crystal  space group  case  functional  remark  result
Fe7Pd  Im-3m  -  MACE-MPA-0 (machine-learned potential)  -  lowest zone-centre optic mode frequency (negative when imaginary) 118.5 cm⁻¹
Co2Ni3Si10  Immm  -  SevenNet-l3i5 (machine-learned potential)  -  lowest zone-centre optic mode frequency (negative when imaginary) 71.63 cm⁻¹
GeTi3O8  P312  -1.5% uniaxial strain along [0001]  GFN1-xTB (tight binding)  without LO-TO splitting  highest Γ-point phonon frequency 905 cm⁻¹
PtSn2  P31m  on the lattice of PtBi2  DFT (PBE)  -  electronic density of states near the Fermi level (within about 0.4 eV) 0.577 states/eV per atom
Al3GaO6  Cm  -3% biaxial strain in the (010) plane  DFT (PBEsol)  -  electron effective mass 0.36 mₑ
TaVO4  P-421m  on the lattice of TaNbO4  PBE+U  -  net magnetization 0.33 μB per atom
Ti3Nb3Al2C4  P-3m1  +1% biaxial strain in the (0001) plane  MACE-MPA-0 (machine-learned potential)  -  average volume per atom 13.3 Å^3/atom
GaAl3As3Sb  Pmm2  -  MACE-MPA-0 (machine-learned potential)  -  Debye temperature derived from elastic moduli 306.4 K
SnGeSi  P3m1  -3% uniaxial strain along [11-20]  DFT (PBEsol)  -  electronic density of states near the Fermi level (within about 0.2 eV) 0.058 states/eV per atom; strain energy 7.167 meV atom⁻¹; longitudinal stress in uniaxial tension (+) or compression (−) -2.972 GPa
In5PAs4  I-4  -2% biaxial strain in the (001) plane  GFN1-xTB (tight binding)  -  average volume per atom 27.4 Å^3/atom
Ni4AgCuSb2  Pm  -  DFT (PBEsol)  -  average volume per atom 13.8 Å^3/atom
Li2ClBr  Amm2  -  DFT (PBE)  -  ΔHf -1.65 eV/atom
Fe2PtNi2  R-3m  -  MACE-MPA-0 (machine-learned potential)  -  ΔHf -0.01 eV/atom
ScB5N6  P3m1  -  DFT (PBE)  doubtful  electronic density of states near the Fermi level (within about 0.4 eV) 0.102 states/eV per atom
B2 CuZr  -  +3% biaxial strain in the (111) plane, other dimensions held  PET-OMat-S (machine-learned potential)  -  lowest zone-centre optic mode frequency (negative when imaginary) 127.9 cm⁻¹
ZnSiN2 (zinc silicon nitride)  P3m1  -  DFT (PBE)  without LO-TO splitting  highest Γ-point phonon frequency 985 cm⁻¹